Al-terminated RuAl(100) slab with N substituted at one Al site 5.8 Å below the surface, off-site relaxation of N; BEEF-vdW on rescaled rev-vdW-DF2 geometries (remark: the same calculation in rev-vdW-DF2 missed its lab check on pure metals); substitution energy E_sub with NH3 gas minus 3/2 H2 as the N reservoir and solid Al as the Al reservoir 4.84 eV